Computed values

Compound	Space group	System	Functional	Remark	Result
HfSSe	P3m1	-1.5% biaxial strain in the (0001) plane	DFT-LDA	without LO-TO splitting	ω$_{max}$(Γ) 313 1/cm
Pb$_4$C$_3$Ge	P3m1, #156	-	DFT-LDA	doubtful: it includes the strain energy of another functional's geometry	formation energy 1.3 eV atom⁻¹
WTi2VO8	C222	+2.4% uniaxial strain along [010]	DFT (PBEsol)	-	DOS within ~0.4 eV of E$_F$ 0.527 states/eV per atom; spin polarization P close to the Fermi level 49.69 %; largest local spin magnetic moment μ$_{spin}$ 1.667 μB; strain energy E$_s$ 0.495 meV/atom; uniaxial tensile stress (negative in compression) 0.744 GPa
delta′-dititanium nitride	I4$_1$/amd, #141	biaxially strained by -1.5% in the (100) plane, cell otherwise fixed	DFT (PBEsol)	-	DOS within ~0.2 eV of E$_F$ 0.427 states/eV per atom; strain energy E$_s$ 9.254 meV/atom; average of the two in-plane principal stresses (tension taken as positive) -7.404 GPa